Computed values

Ni$_{5}$Ir$_{3}$Si$_{8}$ [Cm], neutral Ni vacancy (V$_{Ni}$) (next to 2 Ir, 2 Ni and 6 Si), 32-atom host supercell by r2SCAN+rVV10 => electronic density of states near the Fermi level (within about 0.4 eV) 0.235 states/eV per atom